DFT results

HSE06 gives HfZrO₄(2 1 1) surface [I4₁md] (top layer O, then Hf, O, O and Zr, from the bulk band edges) an ionisation energy of 7.6 eV.